Simulation summary

GGA-PBE predicts that orthorhombic NbAlPb$_{2}$O$_{6}$ in Amm2 has a directionally averaged hole effective mass (harmonic mean) of 0.434 m0.
GGA-PBEsol predicts that ScGaN2 in R-3m has a formation energy from the elements of -1.11 eV atom⁻¹.
GGA-PBEsol gives trigonal Zn$_{2}$SeS in P3m1 (ordering with P3m1 symmetry, 12% of pairs unlike) a formation energy from the elements of -0.73 eV atom⁻¹.
PBE+D3(BJ) predicts that trigonal In$_{2}$HgAg$_{2}$S$_{5}$ in P3m1 (remark: doubtful) has an electronic density of states near the Fermi level (within about 0.4 eV) of 0.343 states/eV per atom.